DFT results

| formula | symmetry | method | result |
|---|---|---|---|
| TlUTe₂Cl | No. 11 | r2SCAN+rVV10 shifted to the HSE06 gap | refractive index at 589 nm (nearly perpendicular to the bc plane) 2.59; refractive index at 589 nm (along b) 3.05; refractive index at 589 nm (at 5° from c) 3.03 |
| As2TeSeI2 | Pm | r2SCAN+rVV10 shifted to the HSE06 gap | refractive index at 589 nm (at 19° from c) 3.95; refractive index at 589 nm (at 18° from a) 4.83; refractive index at 589 nm (along b) 6.41 |
| AgCu₂SiF₈ | No. 2 | r2SCAN shifted to the HSE06 gap | refractive index at 589 nm (at 20° from c) 1.26; refractive index at 589 nm (at 47° from b) 1.61; refractive index at 589 nm (at 34° from a) 1.65 |
| C₉H₉F₃N₄O₄ | No. 2 | r2SCAN+rVV10 shifted to the HSE06 gap | refractive index at 589 nm (at 36° from c) 1.46; refractive index at 589 nm (at 37° from b) 1.80; refractive index at 589 nm (at 47° from a) 1.84 |
| CsPrZnTe₃ | No. 63 | r2SCAN+rVV10 shifted to the HSE06 gap | refractive index at 589 nm (along a) 3.08; refractive index at 589 nm (along b) 2.66; refractive index at 589 nm (along c) 2.93 |
| Y₂Se₃ | No. 15 | r2SCAN+rVV10 shifted to the HSE06 gap | refractive index at 589 nm (along b) 2.78; refractive index at 589 nm (at 6° from a) 2.81; refractive index at 589 nm (nearly perpendicular to the ab plane) 2.84 |
| AgCu₂PS₄ | No. 121 | r2SCAN shifted to the HSE06 gap | refractive index at 589 nm (across c) 2.93; refractive index at 589 nm (along c) 2.95 |
| La₃SbO₃ | No. 12 | r2SCAN shifted to the HSE06 gap | refractive index at 589 nm (along b) 2.28; refractive index at 589 nm (at 12° from a) 3.02; refractive index at 589 nm (at 40° from c) 3.46 |
| calcite-type AlBO₃ | - | r2SCAN shifted to the HSE06 gap | refractive index at 589 nm (across c) 1.74; refractive index at 589 nm (along c) 1.67 |
| PuI₃ | No. 148 | r2SCAN+rVV10 shifted to the HSE06 gap | refractive index at 589 nm (across c) 2.12; refractive index at 589 nm (along c) 2.03 |
| CaV(AsO₄)₂ | No. 12 | r2SCAN+U shifted to the HSE06 gap | refractive index at 589 nm (along b) 1.91; refractive index at 589 nm (at 16° from c) 1.93; refractive index at 589 nm (at 19° from a) 2.03 |
| CrPO4 | Pnma | r2SCAN+U shifted to the HSE06 gap | refractive index at 589 nm (along a) 1.87; refractive index at 589 nm (along b) 1.92; refractive index at 589 nm (along c) 1.86 |
| La₂Mo₂O₉ | No. 1 | r2SCAN shifted to the HSE06 gap | refractive index at 589 nm (at 18° from b) 2.13; refractive index at 589 nm (at 23° from c) 2.22; refractive index at 589 nm (at 23° from a) 2.24 |
| CsNaThO₃ | No. 11 | r2SCAN shifted to the HSE06 gap | refractive index at 589 nm (at 26° from c) 1.75; refractive index at 589 nm (at 44° from a) 1.79; refractive index at 589 nm (along b) 1.82 |
| CaLaPuN₃ | No. 11 | r2SCAN shifted to the HSE06 gap | refractive index at 589 nm (along c) 2.70; refractive index at 589 nm (along b) 3.96; refractive index at 589 nm (along a) 3.99 |
| K₃Mn₂SnCl₉ | No. 164 | r2SCAN+U+rVV10 shifted to the HSE06 gap | refractive index at 589 nm (across c) 1.86; refractive index at 589 nm (along c) 1.89 |